Simulation summary

At the LAK on r²SCAN geometries level, an O atom (bonded to 4 In; 3.71 Å from the defect) at interstitial H (charge +1; as a hydroxyl; nearest metals In at 2.6 Å, Zn at 2.7 Å, In at 2.8 Å, Ga at 3.0 Å and In at 3.1 Å) in amorphous InGaZnO4 of low density (5.53 g/cm³) (remark: such values missed their lab check; a learned potential made the glass) shows a ¹⁷O C_Q of 1.55 MHz.